Computed values

clean (110) surface of molybdenum, surface Mo atom (bonded to 10 Mo, and to Cl and Ti of the adsorbate; 0.1 Å above the adsorbate-free surface's top heavy atom; one of 3 alike) beside the adsorbed product of the step TiCl3* → TiCl2* + Cl* (earlier: TiCl4 dissociates at its bond to Cl), coverage = 0.89/nm2 by r2SCAN+rVV10 (remark: the product may have lower forms) => shortest bond length Mo-Mo 2.68 Å, longest bond length Mo-Mo 3.18 Å, bond length Mo-Cl (to the adsorbate) 2.60 Å, bond length Mo-Ti (to the adsorbate) 2.74 Å